MgCdZnSnS4 in I-4 | HSE | calculated electronic band gap: 1.7 eV
Bi2TeO6 in #64, uniaxially strained by -1% along [010] | HSE | calculated electronic band gap: 2.8 eV